First-principles data

Crystal; Space group; System; Method; Remark; Result
TiC; Fm-3m; Ta on Ti's site; r2SCAN; not checked against measurements; dissolution energy of Ta with elemental bulk Ta and Ti as reference states -0.07 eV
cubic aluminum; Fm-3m; P interstitial defect, ground-state configuration, P in 6-fold Al coordination, matrix Al forced out of lattice positions, gaseous P2 as phosphorus reservoir; PBEsol on rescaled r²SCAN geometries; not checked against measurements; "dissolution energy neglecting zero-point vibrations 1.05 eV; solution energy E_sol with r²SCAN ZPE 1.08 eV"